DFT results

| Formula | Symmetry | Functional | Hole eff. mass (directional harmonic avg.) [m₀] |
|---|---|---|---|
| LiAgGa$_2$Se$_3$Te | P1, No. 1 | N12 | 0.353 |
| Cd$_3$HgZn$_3$S$_7$ | R3m, No. 160 | r2SCAN | 0.453 |